Crystal & Symmetry & Case & Functional & Remark & Result \\
\hline
orthorhombic TiVO$_4$ (titanium vanadium oxide) & Pmc2$_1$ & - & r²SCAN & - & largest atomic spin magnetic moment 0.799 μ_B \\
In2AlAs3 & Pm & Sn substituting for Al (site 1 of 2), 1 in 4 & GGA-PBEsol & doubtful & substitution energy E$_{sub}$ 1.2 eV \\
hexagonal Ta$_4$GaGeC$_2$ (11$\bar{2}$0) surface & P$\bar{6}$m2 & 4.7 Å slab & HSE & doubtful: the k-mesh, or the interpolation on it, may be too coarse & WF 4.0 eV \\
monoclinic Sr$_2$IrInO$_6$ (strontium iridium indium oxide) & C2/m & neutral missing O atom ($\mathrm{v_{O}}$) (4-fold site), 30-atom supercell & vdW-DF2 & - & density of states N(E) averaged over approximately E$_F$ ± 0.4 eV 0.509 states/eV per atom; spin polarization near the Fermi level -31.16 %; total magnetic moment per cell 3.503 μ_B; largest atomic spin magnetic moment 0.743 μ_B \\